First-principles data

formula	space group	method	mixing energy relative to Ba2LiCuAs2 and Ba2CuAgAs2 in the Amm2 structure [meV/atom]
Ag1 As4 Ba4 Cu2 Li1	Cm	HSE06	-8.182